DFT results

Formula  Case  Functional  Remark  Surface segregation energy from layer 7 to the outermost layer, negative if favored [eV]  Segregation energy from the seventh atomic layer to the third atomic layer (a fourfold site) (negative if favourable) [eV]  Segregation energy from the seventh atomic layer to the third atomic layer (a threefold site next to one anion) (negative if favourable) [eV]  Energy change on moving the atom from the seventh to the fifth atomic layer, negative if favourable [eV]
clean InAs(001)(2×4)-β2  neutral Sb atom on As's site, in-plane supercell area 2.96 nm²  rev-vdW-DF2//r²SCAN+rVV10  r2SCAN+rVV10 missed its lab check  -0.35  -0.24  -0.38  -0.11